First-principles data

Crystal; Case; Theory; Remark; ⁶⁷Zn quadrupolar coupling constant C_Q [MHz]; EFG tensor asymmetry
amorphous InGaZnO4 with a low mass density of 4.75 g cm⁻³; "Zn atom (bonded to 5 O; 3.71 Å from the defect) at an O vacancy (charge 0; the missing O was bonded to 1 In and 2 Ga; nearest metals In at 1.6 Å, Ga at 1.6 Å, Ga at 2.5 Å, Ga at 3.3 Å and Ga at 3.6 Å)"; r²SCAN; "such values missed their lab check; a learned potential made the glass; includes a lasting rearrangement of the glass"; 24.9; 0.13